Relaxed structures from a DFT study of interstitial F near the interface of amorphous HfO2 on amorphous InGaZn4O7

They can include metastable forms and reference structures, such as a clean host or a free molecule. Learned potentials proposed many of the starting structures, and made any amorphous part.

A periodic cell (FGa22Hf80In22O314Zn88, net moment 1 μB), relaxed in HSE06:
527
Lattice="11 11 0 -11 11 0 0 0 26.5684" pbc="T T T"
O -6.61 8.623 0.078
F 4.335 8.698 0.382
O -0.139 7.078 0.57
O 2.953 17.475 0.606
O -0.041 18.115 0.553
O 2.902 6.644 0.703
In 1.433 2.542 0.842
In 1.536 13.52 0.834
O 6.708 8.94 0.876
O -4.229 8.999 0.89
O -1.276 9.521 0.885
O -1.325 20.487 0.907
Zn 0.182 10.802 1.04
Zn 0.104 21.806 1.025
Zn -3.667 7.134 1.094
Zn -3.67 18.095 1.104
O -4.832 5.574 1.324
Zn -8.164 8.39 1.336
O -4.859 16.545 1.322
O 1.342 4.518 1.434
O -9.16 9.987 1.405
Zn -5.093 12.799 1.364
O 1.316 15.48 1.437
In -3.012 10.53 1.547
O -5.868 10.996 1.484
O 5.265 10.993 1.512
Zn 5.896 12.848 1.453
O 1.846 9.954 1.604
In 7.92 10.495 1.555
Zn 2.648 8.289 1.816
Zn 4.399 17.033 1.927
O -0.153 1.599 2.016
Zn 4.398 6.049 1.957
O -0.098 12.609 2.003
Zn -7.709 11.08 2.128
Zn 3.381 11.084 2.061
Zn -0.881 7.938 2.178
Zn -0.834 18.923 2.189
O -3.157 12.442 2.271
O 7.805 12.432 2.271
Zn 5.53 9.15 2.543
Zn -5.472 9.203 2.457
O -8.403 12.878 2.461
O 2.672 12.874 2.455
O -5.588 14.189 2.591
O -2.104 4.125 2.705
Zn -4.075 4.423 2.717
Ga -1.673 13.369 2.742
O 5.431 14.257 2.668
O -2.107 15.124 2.678
Zn -4.092 15.351 2.688
Ga -1.719 2.358 2.767
O -2.603 7.244 2.797
O -6.773 7.85 2.79
O -2.576 18.237 2.78
O 4.24 7.791 2.938
Zn 1.458 5.165 3.201
Zn 1.472 16.18 3.192
O 3.45 5.405 3.6
O 7.057 9.946 3.577
O -3.962 9.974 3.559
O 3.449 16.471 3.61
Zn 0.97 1.849 3.716
O 0.108 6.503 3.663
Zn 1.013 12.832 3.697
In -7.27 14.204 3.708
In 3.737 14.236 3.748
O 0.113 17.497 3.666
O -0.758 9.167 3.923
O -0.722 20.157 3.936
O -7.034 10.579 3.983
O 4.005 10.555 3.965
In -1.954 5.71 4.137
In -1.969 16.692 4.12
O 1.713 3.536 4.423
Zn -2.822 8.665 4.408
Zn 8.226 8.656 4.418
Zn -5.239 11.238 4.383
Zn 5.78 11.233 4.393
O 1.731 14.534 4.415
O -1.053 1.871 4.502
O 2.176 8.338 4.527
O -1.03 12.875 4.483
Ga 3.696 18.141 4.486
O -3.922 15.869 4.615
O 2.207 19.342 4.621
O -3.9 4.89 4.651
Ga 3.603 6.989 4.664
Zn -0.88 10.944 4.708
Zn 10.136 10.934 4.727
Ga 0.385 7.953 4.774
Ga 0.416 18.93 4.789
O -6.012 13.077 5.042
Ga 2.744 10.02 5.124
O -9.724 11.313 5.101
O 1.291 11.303 5.08
O 5 13.072 5.054
Ga -8.261 10.045 5.176
Zn -4.654 14.361 5.487
Zn 6.35 14.372 5.489
O -2.715 7.205 5.677
O -5.936 7.417 5.663
O 5.043 7.369 5.739
O -2.729 18.18 5.668
Zn 1.047 4.682 5.904
O -0.951 4.965 5.867
Zn 1.014 15.652 5.918
O -0.984 15.939 5.856
Zn -1.44 3.064 6.094
Zn -4.481 6.155 6.099
O -2.09 10.437 6.126
O 8.896 10.426 6.12
Zn -1.445 14.04 6.084
Zn -4.473 17.133 6.086
O 2.408 6.094 6.241
O 6.007 10.848 6.383
O -4.984 10.862 6.371
O 2.273 17.022 6.408
O 0.098 7.93 6.58
Ga 1.189 12.327 6.644
O 0.052 18.925 6.58
Ga 1.186 1.348 6.659
O -3.239 13.422 6.739
O 7.761 13.425 6.739
Zn -5.648 8.998 6.763
Zn 5.359 8.981 6.76
Zn -6.335 12.301 6.777
Zn 4.671 12.307 6.784
O 0.459 2.992 6.922
O 3.275 9.495 6.854
O -7.657 9.576 6.879
Ga 7.68 11.515 6.948
O 0.451 13.962 6.926
O -5.636 15.509 6.898
O 5.348 15.521 6.901
Ga -3.32 11.513 6.95
In -1.54 6.571 7.328
In -1.545 17.553 7.319
Zn -0.82 9.563 7.363
O 2.852 12.121 7.411
O -8.154 12.161 7.428
Zn -0.827 20.563 7.364
Zn 3.719 5.303 7.503
Zn 3.683 16.275 7.507
Zn 2 7.671 7.552
Zn 1.909 18.557 7.634
O 0.129 0.279 7.722
O 0.145 11.266 7.727
O -3.375 5.534 7.988
O -3.365 16.524 8
O -4.666 8.342 8.359
O 6.342 8.344 8.368
In -4.41 14.655 8.424
In 6.573 14.667 8.428
Ga -8.33 10.45 8.472
Ga 2.661 10.457 8.464
O -5.75 13.022 8.506
O 5.238 13.027 8.514
Zn 0.64 3.885 8.721
O -0.323 5.571 8.728
Zn 0.648 14.887 8.718
O -0.319 16.575 8.736
O -1.606 8.392 8.751
O -3.303 11.259 8.758
O 7.694 11.261 8.754
O -1.613 19.389 8.752
O 1.474 20.064 8.839
O 2.609 4.154 8.895
O 3.492 6.893 8.851
O 1.481 9.079 8.859
O 2.607 15.132 8.948
O 3.503 17.881 8.881
Zn 3.321 13.345 9.233
Zn -7.677 13.355 9.205
Ga 0.258 0.912 9.454
Zn -6.372 8.349 9.485
Zn 4.635 8.352 9.477
Ga 0.257 11.92 9.452
In -4.265 6.468 9.61
O -6.803 10.247 9.61
O 4.193 10.248 9.588
Zn -5.255 11.537 9.627
Zn 5.741 11.533 9.619
In -4.256 17.456 9.619
O -0.294 2.583 9.819
In -3.298 9.346 9.809
In 7.7 9.342 9.804
O -8.946 11.754 9.839
O 2.056 11.77 9.842
O -0.303 13.589 9.817
O -5.648 15.901 10.031
O 5.366 15.899 10.051
In -0.062 8.947 10.292
In -0.071 19.936 10.281
O -0.875 10.881 10.402
O 10.122 10.866 10.389
Zn -2.736 12.351 10.449
Zn 8.255 12.35 10.434
O -3.627 14.123 10.408
O 7.365 14.118 10.397
In 3.306 5.51 10.452
Ga -0.723 5.928 10.459
In 3.32 16.506 10.48
Ga -0.726 16.918 10.468
O -2.57 6.123 10.867
O -4.912 8.006 10.862
O 6.061 7.981 10.864
O -2.571 17.112 10.887
O -6.926 13.094 11.037
O 0.518 7.13 11.063
O -4.088 10.988 11.103
O 6.903 10.979 11.094
O 4.079 13.082 11.062
O 0.507 18.131 11.072
Zn 5.571 14.345 11.376
Zn -5.43 14.353 11.359
O -2.056 8.875 11.489
In -7.664 10.984 11.539
In 3.328 10.979 11.537
O -2.074 19.865 11.488
Zn -2.575 4.269 11.612
Zn -2.574 15.263 11.648
O -0.579 4.556 11.7
O -0.573 15.555 11.719
Zn -0.236 2.626 11.78
Zn -0.235 13.623 11.776
O -9.402 9.821 11.942
O 1.592 9.81 11.936
O 3.711 17.97 12.015
O 2.304 4.603 12.071
O 3.707 6.919 12.059
O 2.317 15.614 12.113
Zn 2.047 7.959 12.164
Zn 9.421 10.614 12.241
Zn 2.047 18.968 12.16
Zn -1.57 10.616 12.266
O -1.915 12.597 12.315
O 9.076 12.596 12.289
Zn -8.25 13.671 12.4
Zn 2.745 13.668 12.413
Zn -2.702 7.392 12.532
Ga 5.164 7.948 12.578
Ga -5.834 7.968 12.571
O 4.709 9.735 12.575
O -6.271 9.759 12.597
Zn -2.699 18.386 12.551
Zn 6.36 10.785 12.944
O 1.025 1.836 12.977
Zn -4.608 10.794 12.961
O 1.017 12.83 12.979
Zn 0.551 5.451 13.064
Zn 0.556 16.451 13.085
O -5.851 15.017 13.165
O 5.129 15.011 13.182
O -4.457 7.048 13.414
O 6.543 7.032 13.427
O -2.84 4.095 13.531
O 3.721 11.929 13.47
O -7.27 11.954 13.457
Zn 3.481 5.108 13.617
O -2.818 15.102 13.573
Zn -9.96 10.867 13.696
Zn 1.048 10.857 13.701
Zn 3.46 16.063 13.691
O 1.388 7.117 13.77
O -4.448 12.626 13.802
O 6.525 12.616 13.787
O 1.4 18.126 13.774
O -1.451 6.653 13.854
O -0.798 9.968 13.914
Ga -2.718 13.272 13.888
Ga 8.252 13.269 13.853
O -1.448 17.661 13.886
O -0.802 20.971 13.879
Zn -4.526 5.102 13.952
Zn -4.511 16.09 13.983
Zn -0.267 8.104 14.35
O -3.811 9.607 14.308
O 7.154 9.6 14.297
Zn -0.252 19.123 14.334
O 2.958 3.209 14.4
O 2.934 14.177 14.417
O -0.077 4.25 14.612
Zn -6.926 10.272 14.607
Zn 4.07 10.261 14.616
O -0.076 15.268 14.646
O -6.485 8.207 14.719
O 4.52 8.208 14.717
Hf -6.188 13.249 14.679
Hf 4.795 13.228 14.7
O -8.816 9.739 14.901
O 2.182 9.717 14.888
Hf 1.142 2.697 14.987
Hf 1.108 13.671 14.997
O -1.675 12.549 15.217
O 9.276 12.512 15.174
Hf -1.747 5.237 15.299
O 3.105 5.758 15.432
Hf 2.577 7.712 15.409
Hf -2.235 10.303 15.432
Hf 8.737 10.331 15.381
Hf -1.727 16.261 15.351
Hf 2.581 18.721 15.418
Hf -4.475 7.856 15.526
Hf 6.502 7.855 15.536
O 3.08 16.757 15.48
O -3.752 5.889 15.587
O 0.969 11.837 15.611
O -10.039 11.868 15.607
O -3.742 16.904 15.622
O -6.231 11.706 16.019
O 4.77 11.686 16.037
O -5.891 14.784 16.04
O -2.518 8.334 16.124
O 5.065 14.765 16.058
O -2.533 19.348 16.11
O -2.838 3.745 16.202
O 0.649 7.935 16.154
O -2.815 14.774 16.248
O 0.645 18.945 16.154
O 7.539 11.445 16.582
O -3.452 11.468 16.569
O -0.751 20.996 16.618
O -0.744 9.969 16.71
O 1.835 3.314 16.812
O 1.81 14.296 16.812
Hf 1.313 10.247 16.876
Hf -9.697 10.274 16.864
O -5.6 6.587 17.011
O 5.366 6.57 17.023
O -5.121 9.12 17.005
O 5.87 9.095 17.037
Hf 3.373 4.647 17.123
O -1.218 5.996 17.053
O -1.191 17.026 17.135
O -8.097 8.76 17.19
O 2.92 8.771 17.162
Hf -2.271 13.084 17.245
Hf 8.723 13.076 17.217
Hf 3.364 15.622 17.161
Hf -4.406 4.72 17.362
Hf -4.419 15.722 17.376
Hf -0.855 7.962 17.514
Hf -0.907 19.037 17.459
Hf -5.161 11.086 17.665
Hf 5.842 11.062 17.691
O -0.76 3.492 18.026
O -9.071 11.692 18.085
O 1.924 11.673 18.097
O -0.76 14.507 18.077
Hf -6.508 7.937 18.176
Hf 4.455 7.931 18.194
O -0.87 1.021 18.306
O 2.943 6.235 18.312
O -0.858 12.03 18.319
O -3.761 13.887 18.346
O 7.24 13.853 18.324
O 2.993 17.231 18.359
Hf 0.893 2.296 18.511
Hf 0.901 13.287 18.518
O -6.138 15.266 18.496
O 4.895 15.282 18.507
O 0.333 20.374 18.636
O -3.31 5.816 18.712
O 0.461 9.265 18.665
O -3.329 16.843 18.76
O -2.212 8.666 18.939
O -2.255 19.652 18.913
O -6.277 9.896 18.959
O 4.709 9.886 19.001
O -3.531 11.313 19.027
O 7.464 11.263 19.047
O 2.289 3.807 19.222
Hf -1.436 5.094 19.152
O 0.153 6.657 19.174
O -5.932 12.508 19.212
O 5.103 12.489 19.239
O 2.33 14.803 19.184
Hf -1.439 16.105 19.192
O 0.297 17.832 19.327
Hf -1.687 10.622 19.593
Hf 9.337 10.598 19.574
O -5.37 7.437 19.837
O 5.586 7.381 19.841
Hf 1.787 5.683 20.065
Hf -6.85 14.242 20.09
Hf 4.198 14.243 20.097
Hf 1.837 16.661 20.097
Hf -3.366 18.62 20.236
Hf -3.336 7.687 20.293
Hf -3.818 13.012 20.331
Hf 7.205 12.99 20.329
O -2.352 3.605 20.366
O -2.365 14.658 20.405
Hf 1.055 19.749 20.368
O 0.622 1.98 20.514
Hf 1.126 8.913 20.465
O 0.631 13.019 20.522
O 2.702 7.586 20.605
O -8.608 10.274 20.602
Hf -6.655 10.982 20.553
Hf 4.392 10.997 20.603
O -0.074 4.645 20.738
O 2.421 10.409 20.668
O -0.065 15.664 20.733
O 2.719 18.532 20.692
O -2.061 6.368 20.933
O 8.969 12.101 20.858
O -2.039 12.161 20.857
O -2.009 17.398 20.91
O -0.154 10.407 21.046
O 5.898 14.425 21.122
O -5.127 14.461 21.089
O -0.146 21.31 21.05
O 3.545 5.034 21.172
O -7.697 12.662 21.174
O 3.371 12.715 21.21
O -2.678 9.549 21.284
O 8.327 9.466 21.278
O 3.505 15.909 21.251
O -4.865 11.543 21.432
O 6.178 11.521 21.49
Hf -0.997 2.721 21.56
Hf -0.982 13.764 21.567
Hf -6.302 7.396 21.685
Hf 4.653 7.364 21.675
Hf -9.439 11.694 21.838
O 4.781 9.404 21.862
O -6.272 9.454 21.875
Hf 1.609 11.839 21.92
O -0.087 7.983 22.009
O 6.715 7.863 22.134
O -0.029 18.944 22.053
O -4.281 7.99 22.153
O 1.37 5.939 22.308
O 1.371 16.876 22.345
Hf -0.812 5.854 22.445
Hf -0.831 16.919 22.485
O -5.255 5.899 22.634
Hf 6.712 9.928 22.614
Hf -4.393 10.046 22.695
O -3.211 13.536 22.685
O 7.835 13.547 22.668
O 5.576 5.884 22.792
O -0.154 1.177 22.94
Hf -1.104 9.923 22.867
O 1.611 14.074 22.901
Hf -1.061 20.82 22.885
O 1.783 3.32 23.022
O -9.504 9.725 23.042
O 1.513 9.71 22.992
O -0.187 12.146 22.988
Hf -4.483 15.091 22.951
Hf 6.508 15.082 22.991
Hf 2.812 15.539 23.149
O -0.705 3.924 23.188
Hf 3.002 4.75 23.152
O -0.765 14.962 23.213
O 3.456 7.356 23.348
Hf 1.422 7.693 23.439
O -2.797 16.513 23.38
O 3.586 18.381 23.372
O -2.74 5.477 23.46
O 8.311 10.877 23.513
Hf 1.554 18.673 23.455
O -2.733 10.926 23.562
O -6.384 14.478 23.621
O 4.565 14.51 23.652
O -2.167 8.315 23.785
O 2.501 11.911 23.808
O -8.662 11.981 23.775
O -2.107 19.204 23.757
Hf -3.87 7.107 24.095
Hf 7.07 7.083 24.148
O -5.292 11.61 24.231
O -0.125 6.678 24.434
O 5.677 11.731 24.378
Hf 0.549 2.499 24.478
O -4.931 8.916 24.479
O 6.358 8.991 24.5
O -0.035 17.721 24.49
Hf -3.317 12.535 24.635
Hf 7.782 12.505 24.598
Hf 0.42 13.45 24.558
O 3.897 9.527 24.731
O -0.257 9.744 24.755
Hf -6.977 12.9 24.842
O 2.439 16.707 24.795
O -0.277 20.703 24.814
Zn -1.867 4.147 24.893
O 2.519 5.718 24.904
Hf 4.061 12.938 24.918
Zn -1.924 15.186 24.917
Hf -9.194 10.436 25.027
Hf 1.909 10.367 24.988
O 7.144 14.556 24.97
O -3.865 14.66 24.96
O -1.463 2.138 25.105
O -5.383 6.141 25.248
O -1.532 13.118 25.158
O 2.114 19.409 25.278
O 5.475 6.355 25.367
Hf -7.082 7.162 25.432
O 1.805 8.277 25.374
Hf 3.753 7.378 25.451
O 2.312 14.002 25.51
O 2.387 2.897 25.608
Hf -1.13 8.126 25.629
O 0.003 4.135 25.733
O -7.354 11.034 25.739
O -0.086 15.145 25.734
Hf -1.157 19.082 25.655
O -2.811 7.058 25.906
O -2.798 17.936 25.91
O 0.791 0.906 26.046
Hf -5.456 10.203 26.031
Hf 5.585 10.261 25.988
O 0.86 11.886 26.044
O 3.601 11.189 26.079
Zn -5.173 15.485 26.23
O -3.759 11.429 26.316
O 7.321 11.37 26.265
O -5.904 13.646 26.341
Zn 5.914 15.437 26.265
Hf 1.08 5.697 26.389
Hf 1.083 16.645 26.368
O 5.008 13.717 26.483
